| formula | symmetry | system | method | length of the most stretched Zr–Si bond at 15.8% shear strain [Å] | length of the most stretched Zr–Si bond at 17.5% shear strain [Å] | length of the most stretched Zr–Si bond at 19.2% shear strain [Å] | length of the most stretched Zr–Si bond at 21% shear strain [Å] |
|---|---|---|---|---|---|---|---|
| orthorhombic ZrSi$_{2}$ | Cmcm | C49, cell axes c < a < b, shear loading in the (010)[001] system with the other stress components held at zero | r2SCAN | 3.139 | 3.231 | 3.352 | 3.492 |